PBEsol on HSE06 geometries predicts that Zn on Si's site next to interstitial Ni in diamond cubic Si [Fd-3m] (charge -1, spin 1/2, about Cs symmetry, nucleus: Si with 4 Si at 2.33 to 2.45 Å and 1 Ni at 2.34 Å, 2.34 Å from the atom with the most spin, mean of 2 alike) (remark: the isotropic part lacks core polarization) has an isotropic ²⁹Si hyperfine coupling a of 7.96 MHz and an axial ²⁹Si hyperfine coupling b (A∥ = a + 2b) of 0.67 MHz.
r2SCAN with HSE06 band edges predicts that Ru on Ga's site in luzonite Ga3AlAs4 [P-43m] (an ordered alloy, with the pure elements as reservoirs) (remark: not checked against measurements) has a formation energy with Fermi level in mid gap of 2.39 eV and a most stable charge with Fermi level in mid gap of 0.00 e.
r2SCAN predicts that rutile GeO2 (P42/mnm) doped with Mo on 6.25% of the Ge sites (2.2×10²¹ cm⁻³) (periodically repeated neutral dopants, lattice constants fixed at the undoped r2SCAN values, no SOC) (remark: not checked against measurements) has a shift of the valence band edge on doping (aligned at the host's cores) of -0.032 eV, a spectral weight kept by the valence band edge of 99 %, a share of the valence band edge on Mo of 0.2 %, a spin splitting of the valence band edge (minority minus majority) of 0.016 eV, a shift of the conduction band edge on doping (aligned at the host's cores) of 0.279 eV and a spectral weight kept by the conduction band edge of 91 %.
dielectric-dependent range-separated hybrid r2SCAN gives P substituting for Cl in free-standing monolayer BiOCl (remark: the same atoms are lower as another defect; one charge is never the lowest in HSE06 (negative U); such values missed their lab check) a transition level above valence band (0/-1) of 2.68 eV, a transition level below conduction band (0/-1) of 2.25 eV and a transition level relative to the vacuum level (0/-1) of -6.13 eV.
rev-vdW-DF2 predicts that the formation of solid ZrAl2 via 6 Al(CH3)3(g) + ZrI4(g) → ZrAl2(s) + 4 Al(CH3)2I(g) + 10 CH3(g) (remark: this method missed its lab check, putting depositions too far uphill) has an electronic reaction energy of 17.08 eV, a reaction free energy with each gas at 1 bar (200 °C) of 11.77 eV, a reaction free energy with each gas at 1 bar (300 °C) of 10.84 eV and a reaction free energy with each gas at 1 bar (400 °C) of 9.91 eV.
HSE06 on r2SCAN geometries gives heavily fluorine-doped GaN (P63mc, 6.25% of the nitrogen replaced, 2.7×10²¹ dopant atoms/cm³) (neutral-dopant supercell, cell held at the pristine r2SCAN lattice, mirror-only site symmetry, spin-orbit coupling omitted) (remark: not checked against measurements; another form is close in energy, and other methods may prefer it) a computed mean energy of the impurity band in the gap (above the valence band edge) of 1.65 eV, a computed bottom of the impurity band in the gap (above the valence band edge) of 0.74 eV, a computed top of the impurity band in the gap (above the valence band edge) of 2.10 eV, a filling of the impurity band in the gap of 100 %, a share on F of the impurity band in the gap of 10 % and a share on F's neighbors of the impurity band in the gap of 47 %.
LAK on r2SCAN geometries gives F-43m AlSb containing 5.4×10²⁰ cm⁻³ of C_Al defects (3.12% of Al sites) (periodic doping, neutral charge state, lattice vectors held at pristine r2SCAN+rVV10 values, SOC off) (remark: not checked against measurements) a magnetic moment per dopant of 0.87 μB, a magnetic moment on C of 0.09 μB and a magnetic moment on C's neighbors of 0.30 μB.
LDA predicts that tetragonal (P42/nmc) ZrO2 with La on 12.5% of the cation sites and Mo on 6.25% of the cation sites (stress-free, one quasi-random Zr26La4Mo2O64 cell) (remark: not checked against measurements; the tetragonal cell is distorted, and is tetragonal only on average) has a shortest edge of the pseudocubic cell of 5.094 Å, a middle edge of the pseudocubic cell of 5.134 Å and a longest edge of the pseudocubic cell of 5.172 Å.